Computed values

At the GGA-PBE level, LuBi2O4Cl in P4/mmm (-1% biaxial strain in the (001) plane) shows a strain normal to the (001) plane of 0.665 %.
According to GGA-PBE, FeCo2CSn in P4/mmm (+0.75% biaxial strain in the (001) plane) has a strain normal to the (001) plane of -0.543 %.
At the DFT-LDA level, Mg$_2$Co$_3$Ni$_3$C$_2$ in P$\bar{4}$m2 ((001) plane strained biaxially by +3%) shows a strain normal to the (001) plane of -1.588 %.
At the GGA-PBE level, HfZrGe$_2$O$_8$ in I$\bar{4}$ ((001) plane strained biaxially by +0.8%) shows a strain normal to the (001) plane of -0.693 %.
According to r²SCAN, KSrZrNbO$_6$ in P4/nmm ((001) plane strained biaxially by +0.75%) has a strain normal to the (001) plane of -0.322 %.
At the GGA-PBEsol level, EuGaAl3 in I-4m2 (+1% biaxial strain in the (001) plane) shows a strain normal to the (001) plane of -0.757 %.
According to GGA-PBEsol, AlZrCN in P4/mmm (+0.75% biaxial strain in the (001) plane) has a strain normal to the (001) plane of -0.520 %.
According to r²SCAN, Pb$_2$ZrNbO$_6$ in P4/mmm ((001) plane strained biaxially by +1%) has a strain normal to the (001) plane of -0.641 %.